DFT results

the aqueous cleavage of the Si-O bond of Si(OSiH3)2(OH)-OSiH3 (a cluster model of SiO2) by F⁻, 3 further explicit waters, etchant at 1 mol/L, associative path by ωB97M-V/C-PCM//B3LYP-D4 (remark: this method missed its lab check) → Gibbs free energy of the reactant complex relative to the separated reactants at 25 °C 19.9 kJ mol⁻¹, free energy of the Si–F bond-forming transition state TS1 relative to the isolated reactants at 25 °C 34.2 kJ mol⁻¹, ΔG(separated reactants → intermediate adduct) at 25 °C 19.7 kJ mol⁻¹, Gibbs free energy change ΔG on going from the separated reactants to the second TS (Si–O scission) at 25 °C 66.9 kJ mol⁻¹, free energy of the product complex with respect to the isolated reactants at 25 °C 30.3 kJ mol⁻¹
Si–H bond cleavage by H2O in the Si(GeH3)(SiH3)2–H cluster model of SiGe in aqueous solution, 3 further explicit waters, in pure water, associative path by LC-ωPBE-D3(BJ)/SMD//B3LYP-D4 (remark: this method missed its lab check) → Gibbs free energy of the reactant complex relative to the separated reactants at 25 °C 22.2 kJ mol⁻¹, ΔG(separated reactants → intermediate adduct) at 25 °C 127.1 kJ mol⁻¹, ΔG(TS2) vs. separated reactants (Si-H breaks, 2 H transfers, 25 °C) 143.3 kJ mol⁻¹, free energy of the product complex with respect to the isolated reactants at 25 °C -20.3 kJ mol⁻¹
reaction of the silicon oxynitride model cluster Si(NHSiH3)(OSiH3)(OH)-NHSiH3 with HF in water to break the Si–N bond, 3 further explicit waters, etchant at 1 mol/L, associative path by PBE0-D3(BJ)/SMD//B3LYP-D4 (remark: this method missed its lab check) → Gibbs free energy of the reactant complex relative to the separated reactants at 25 °C 30.9 kJ mol⁻¹, free energy of the Si–F bond-forming transition state TS1 relative to the isolated reactants at 25 °C 54.0 kJ mol⁻¹, relative Gibbs energy of intermediate 1 (adduct, 25 °C, separated reactants = 0) 0.8 kJ mol⁻¹, ΔG(IM2) relative to isolated reactants (adduct, T = 25 °C) -0.1 kJ mol⁻¹, Gibbs free energy change ΔG on going from the separated reactants to the second TS (Si–N scission) at 25 °C 11.1 kJ mol⁻¹, free energy of the product complex with respect to the isolated reactants at 25 °C -18.2 kJ mol⁻¹
cleavage of the Ge–O bond by HF in water for the Ge(OH)3-OSiH3 cluster model of oxidized SiGe, 3 further explicit waters, etchant at 1 mol/L, associative path by r2SCAN-D4/SMD//B3LYP-D4 (remark: this method missed its lab check) → Gibbs free energy of the reactant complex relative to the separated reactants at 25 °C 13.9 kJ mol⁻¹, ΔG‡(TS1) relative to separated reactants (Ge–F formation + 2 H transfers, 25 °C) 25.1 kJ mol⁻¹, relative Gibbs energy of intermediate 1 (adduct, 25 °C, separated reactants = 0) 8.5 kJ mol⁻¹, ΔG(IM2) relative to isolated reactants (adduct, T = 25 °C) 14.9 kJ mol⁻¹, ΔG(TS3, Ge–O cleavage) vs. separated reactants at 25 °C 25.2 kJ mol⁻¹, free energy of the product complex with respect to the isolated reactants at 25 °C 18.6 kJ mol⁻¹
HF-mediated Ge–Si bond scission in the SiGe model cluster Ge(SiH3)3-SiH3 in water, 3 further explicit waters, etchant at 1 mol/L, direct path with no adduct by LC-ωPBE-D3(BJ)/SMD//B3LYP-D4 (remark: this method missed its lab check) → Gibbs free energy of the reactant complex relative to the separated reactants at 25 °C 31.4 kJ mol⁻¹, relative Gibbs energy of the TS at 25 °C (Ge-F formation, Ge-Si cleavage and 4 H transfers, separated reactants = 0) 213.2 kJ mol⁻¹, free energy of the product complex with respect to the isolated reactants at 25 °C 47.6 kJ mol⁻¹
neutral Ga–P bond hydrolysis in Ga(OH)2(H2O)–PH2 (GaP cluster model) in water, 4 further explicit waters, in pure water, hydrolysis by ωB97M-V/SMD//B3LYP-D4 (remark: this method missed its lab check; includes the metal's uptake of water; the metal may hold too few waters) → Gibbs free energy of the reactant complex relative to the separated reactants at 25 °C -9.2 kJ mol⁻¹, Gibbs energy of the first transition state relative to the separated reactants (2 H transfers, 25 °C) 65.6 kJ/mol, G(intermediate) − G(separated reactants) at 25 °C (bond intact, no new metal-bound group other than water) 10.0 kJ mol⁻¹, free energy of the product complex with respect to the isolated reactants at 25 °C -11.9 kJ mol⁻¹
HBr-mediated Al–O bond scission in the Al2O3 model cluster Al(OH)2(H2O)-OAl(OH)2(H2O) in water, 3 further explicit waters, etchant at 1 mol/L, its parts already together, direct path with no adduct by r2SCAN-D4/SMD//B3LYP-D4 (remark: this method missed its lab check; includes the metal's uptake of water; the metal may hold too few waters; forms with a further bridge, which can be much lower, were left out) → Gibbs free energy of the reactant complex relative to the separated reactants at 25 °C -36.9 kJ mol⁻¹, ΔG(separated reactants → TS, 25 °C) for concerted Al–Br formation and Al–O cleavage 15.6 kJ mol⁻¹, free energy of the product complex with respect to the isolated reactants at 25 °C -2.5 kJ mol⁻¹
hydrolytic Si–N scission mediated by aqueous HF in a Si(OH)3-NHSiH3 cluster representing silicon nitride, 3 further explicit waters, etchant at 1 mol/L, associative path by r2SCAN-D4/SMD//B3LYP-D4 (remark: this method missed its lab check) → Gibbs free energy of the reactant complex relative to the separated reactants at 25 °C 13.4 kJ mol⁻¹, free energy of the Si–O bond-forming transition state TS1 relative to the isolated reactants at 25 °C 43.7 kJ mol⁻¹, ΔG(separated reactants → intermediate adduct) at 25 °C 23.6 kJ mol⁻¹, free energy of the product complex with respect to the isolated reactants at 25 °C -35.6 kJ mol⁻¹
the aqueous cleavage of the Si-O bond of Si(OSiH3)3-OH (a cluster model of SiO2) by HO2⁻ (keeping its O-O bond), 3 further explicit waters, etchant at 1 mol/L, associative path by PBE0-D3(BJ)/SMD//B3LYP-D4 (remark: this method missed its lab check) → Gibbs free energy of the reactant complex relative to the separated reactants at 25 °C -18.3 kJ mol⁻¹, free energy of the Si–O bond-forming transition state TS1 relative to the isolated reactants at 25 °C 28.3 kJ mol⁻¹, ΔG(separated reactants → intermediate adduct) at 25 °C 8.5 kJ mol⁻¹, Gibbs free energy ΔG at 25 °C of the second transition state, in which the Si–O bond breaks and H is transferred, referenced to infinitely separated reactants 61.2 kJ mol⁻¹, free energy of the product complex with respect to the isolated reactants at 25 °C 11.3 kJ mol⁻¹
the aqueous cleavage of the Si-H bond of Si(GeH3)(SiH3)2-H (a cluster model of SiGe) by F⁻, 3 further explicit waters, etchant at 1 mol/L, associative path by ωB97M-V/C-PCM//B3LYP-D4 (remark: this method missed its lab check) → Gibbs free energy of the reactant complex relative to the separated reactants at 25 °C 45.8 kJ mol⁻¹, free energy of the Si–F bond-forming transition state TS1 relative to the isolated reactants at 25 °C 52.2 kJ mol⁻¹, ΔG(separated reactants → intermediate adduct) at 25 °C 41.9 kJ mol⁻¹, ΔG(separated reactants → TS2) for Si–H bond cleavage with transfer of H at 25 °C 130.0 kJ mol⁻¹, free energy of the product complex with respect to the isolated reactants at 25 °C -18.8 kJ mol⁻¹
the aqueous cleavage of the Si-F bond of Si(OH)F2-F by acid hydrolysis with H3O⁺, 3 further explicit waters, etchant at 1 mol/L, associative path by DLPNO-CCSD(T)/CBS//B3LYP-D4 plus ωB97M-V/SMD solvation (remark: this method missed its lab check; probably too high, as the hydronium must stay beside the bond) → Gibbs free energy of the reactant complex relative to the separated reactants at 25 °C 32.5 kJ mol⁻¹, free energy of the Si–O bond-forming transition state TS1 relative to the isolated reactants at 25 °C 56.7 kJ mol⁻¹, relative Gibbs energy of intermediate 1 (adduct, 25 °C, separated reactants = 0) 52.1 kJ mol⁻¹, Gibbs free energy of the second transition state (H transfer) relative to the separated reactants at 25 °C 72.7 kJ mol⁻¹, ΔG(IM2) relative to isolated reactants (adduct, T = 25 °C) 55.7 kJ mol⁻¹, ΔG(TS3, Si–F cleavage + H transfer) vs. separated reactants at 25 °C 90.6 kJ mol⁻¹
neutral Ge–Si bond hydrolysis in GeH(SiH3)2–SiH3 (SiGe cluster model) in water, 3 further explicit waters, in pure water, direct path with no adduct by ωB97M-V/SMD//B3LYP-D4 (remark: this method missed its lab check) → Gibbs free energy of the reactant complex relative to the separated reactants at 25 °C 21.2 kJ mol⁻¹, relative Gibbs energy of the TS at 25 °C (Ge-O formation, Ge-Si cleavage and 4 H transfers, separated reactants = 0) 200.9 kJ mol⁻¹, free energy of the product complex with respect to the isolated reactants at 25 °C 33.3 kJ mol⁻¹
the aqueous cleavage of the B-O bond of B(OH)2-OPO(OH)2 (a cluster model of borophosphosilicate glass) by HF with H3O⁺, 3 further explicit waters, etchant at 1 mol/L, its parts already together, associative path by PBE0-D3(BJ)/SMD//B3LYP-D4 (remark: this method missed its lab check) → Gibbs free energy of the reactant complex relative to the separated reactants at 25 °C -3.7 kJ mol⁻¹, free energy of the B–F bond-forming transition state TS1 relative to the isolated reactants at 25 °C 33.6 kJ mol⁻¹, ΔG(separated reactants → intermediate adduct) at 25 °C -13.7 kJ mol⁻¹, Gibbs free energy change ΔG on going from the separated reactants to the second TS (B–O scission) at 25 °C 8.9 kJ mol⁻¹, free energy of the product complex with respect to the isolated reactants at 25 °C -13.3 kJ mol⁻¹
aqueous cleavage of the Ge-Si bond of GeH-Si at a corner of a ten-atom cage cut from silicon and capped with H, as on a (111) face, with Si elsewhere (a cluster model of SiGe) by water, 3 further explicit waters, in pure water, direct path with no adduct by ωB97M-V/C-PCM//B3LYP-D4 (remark: this method missed its lab check) → Gibbs free energy of the reactant complex relative to the separated reactants at 25 °C 30.6 kJ mol⁻¹, Gibbs free energy of the first transition state (Ge-O bond formation and Ge-Si bond cleavage) relative to the separated reactants at 25 °C 203.0 kJ mol⁻¹, ΔG of the intermediate vs. separated reactants (bond broken, new group bound to the center, 25 °C) 191.0 kJ mol⁻¹, free energy of the product complex with respect to the isolated reactants at 25 °C 48.8 kJ mol⁻¹
aqueous Si-N acid hydrolysis of Si(OH)3-NH2 (SiN cluster model) with H3O⁺, 1 further explicit water, etchant at 1 mol/L, associative path by DLPNO-CCSD(T)/CBS//B3LYP-D4 plus ωB97M-V/SMD solvation (remark: this method missed its lab check; with so few waters the separated reactants lie too high, so the etchant seems too reactive) → Gibbs free energy of the reactant complex relative to the separated reactants at 25 °C -32.0 kJ mol⁻¹, free energy of the Si–O bond-forming transition state TS1 relative to the isolated reactants at 25 °C -24.8 kJ mol⁻¹, ΔG(separated reactants → intermediate adduct) at 25 °C -33.1 kJ mol⁻¹, Gibbs free energy ΔG at 25 °C of the second transition state, in which the Si–N bond breaks and H is transferred, referenced to infinitely separated reactants 6.5 kJ mol⁻¹, free energy of the product complex with respect to the isolated reactants at 25 °C -95.8 kJ mol⁻¹
aqueous Ge(SiH3)(OH)2-SiH3 + HF2⁻ reaction (Ge–Si cleavage, SiGe cluster model), 3 further explicit waters, etchant at 1 mol/L, associative path by ωB97M-V/SMD//B3LYP-D4 (remark: this method missed its lab check) → Gibbs free energy of the reactant complex relative to the separated reactants at 25 °C 17.2 kJ mol⁻¹, free energy of the Ge–F bond-forming transition state TS1 relative to the isolated reactants at 25 °C 48.6 kJ mol⁻¹, relative Gibbs energy of intermediate 1 (adduct, 25 °C, separated reactants = 0) 25.3 kJ mol⁻¹, Gibbs free energy change ΔG on going from the separated reactants to the second TS (Ge–Si scission) at 25 °C 131.7 kJ mol⁻¹, Gibbs free energy change at 25 °C from the separated reactants to the second intermediate, with the bond broken and a new group bonded to the central atom 123.4 kJ mol⁻¹, relative Gibbs energy of the third transition state (hydrogen transfer, 25 °C, separated reactants = 0) 128.1 kJ mol⁻¹